DFT results

DyNiIn (space group P-62m)
functional: r²SCAN
ħω_p: 3.67 eV
rms Fermi velocity ⟨v_F²⟩^(1/2): 3.22 ×10⁵ m/s
electrical resistivity times electron MFP: 14.4 ×10⁻¹⁶ Ω m²
plasma frequency along the direction where it is lowest: 3.01 eV
ħω_p (max): 4.73 eV
ρ_0λ along the best axis: 8.96 ×10⁻¹⁶ Ω m²

La2InGe2 (space group Pbam)
functional: r²SCAN
ρλ figure of merit along the worst transport axis: 88.6 ×10⁻¹⁶ Ω m²

Zr4PTe4 (space group C2/m)
functional: r²SCAN+rVV10
ħω_p: 2.15 eV
rms Fermi velocity ⟨v_F²⟩^(1/2): 3.79 ×10⁵ m/s
electrical resistivity times electron MFP: 46.0 ×10⁻¹⁶ Ω m²
plasma frequency along the direction where it is lowest: 0.74 eV
ħω_p (max): 3.48 eV
ρ_0λ along the best axis: 19.6 ×10⁻¹⁶ Ω m²

Zr2NbIn (space group P4/mmm)
functional: r²SCAN
mean imaginary dielectric constant ε₂ due to interband transitions at wavelengths of 800 to 2500 nm: 30

C12H6F6N2O (space group C2/c)
functional: r²SCAN+rVV10
energy offset between the first and second valence bands: 0.09 eV

CsUO3F (space group P21/m)
functional: r²SCAN shifted to the HSE06 gap
n_∞: 1.83
optical dielectric constant: 3.34
optical constant n at 589 nm: 1.88
Δn(λ → ∞): 0.125
589 nm birefringence: 0.113
Abbe's number: 23

MgNiN (space group P4/mmm)
functional: r²SCAN
single-crystal elastic constant C11: 213 GPa
single-crystal elastic constant C12: 52.9 GPa
single-crystal elastic constant C13: 65.0 GPa
single-crystal elastic constant C33: 595 GPa
single-crystal elastic constant C44: 53.1 GPa
single-crystal elastic constant C66: 66.6 GPa

CaNiPd2Ga4 (space group R-3m)
functional: r²SCAN
imaginary part of the interband dielectric function at 0.5 eV: 44
imaginary part of the interband dielectric function at 0.75 eV: 53
imaginary part of the interband dielectric function at 1 eV: 25
imaginary part of the interband dielectric function at 1.25 eV: 17
imaginary part of the interband dielectric function at 1.5 eV: 13
imaginary part of the interband dielectric function at 2 eV: 11

VCoNi2 (space group I-4m2)
functional: r²SCAN
local magnetic moment on V: -0.79 μB
local magnetic moment on Co: 1.43 μB

V3Al2 (space group C2/c)
functional: r²SCAN
formation energy: -0.19 eV per atom
expt.: V0.6Al0.4 (alloy, Im-3m): formation enthalpy = -16 kJ/mol

Y3PdPt (space group P-1)
functional: r²SCAN
formation energy: -0.87 eV per atom

FeRh2Zn (space group P4/mmm)
functional: r²SCAN+SOC
μ₀M_spin: 1.01 T